Calculated properties

With LDA on r²SCAN+rVV10 geometries, we obtain for an isolated slab with 6 metal-atom layers built from bulk ferroelectric Pca21 ZrO2 in the (001) orientation (c-axis polarization, 1×2 cell (53 Å²) containing 1 O vacancy and 2 Al in place of Zr, the dopants in the outermost cation plane on the P− side, with 2 OH⁻ adsorbed on P+ and 2 H⁺ on P−) (remark: the same calculation in r2SCAN+rVV10 missed its lab check; includes a lasting rearrangement of the host; the doped film is only metastable with the dopants in the middle) an Al segregation energy ΔE_seg (mid-film reference, negative when energetically preferred) of -1.030 eV per Al.